HSE06 gives the (010) surface of CoNi5 (Cmmm) (10.4 Å film) (remark: doubtful: the run may have ended in a false, metastable or unconverged electronic or spin state) a magnetization M of 0.99 μB per atom. r²SCAN gives a P substitutional on C in Zr$_{2}$TiC (No. 187) (1 in 8) a substitution energy E$_{sub}$ of 0.20 eV. HSE06 predicts that the (010) surface of HfSnGe$_{2}$O$_{8}$ (No. 65) (9.9 Å film) has an electron affinity of 4.95 eV. SevenNet-l3i5 (machine-learned potential) gives the (010) surface of TiCu$_{2}$ (No. 63) (11.3 Å film) a specific surface energy of 1.45 J m⁻². mBEEF gives a Se substitutional on Te (next to 3 Sb) in BiSb$_{2}$Te$_{3}$ (No. 164) (1 in 24) (remark: doubtful: it includes the strain energy of another functional's geometry) a substitution energy E$_{sub}$ of 0.01 eV. LDA predicts that a neutral Hf-on-Ga antisite defect (12-fold site) in Hf$_{3}$Co$_{2}$Ga$_{4}$ (No. 143) (27-atom cell, from the pure elements) (remark: doubtful: it includes the strain energy of another functional's geometry) has an E$_{f}$ of 0.74 eV. TASK gives a neutral Mg vacancy defect in Mg$_{2}$GeSe$_{4}$ (No. 121) (35-atom cell) a net spin magnetic moment per cell of 2 μB and a maximum local spin moment of 0.253 μB. r²SCAN+D3(BJ)-ATM gives a neutral Au-on-Ag antisite defect in SrAu$_{2}$AgZn$_{2}$ (No. 164) (36-atom cell) (remark: doubtful) an average DOS within approximately ±0.4 eV of the Fermi level of 0.386 states/eV per atom.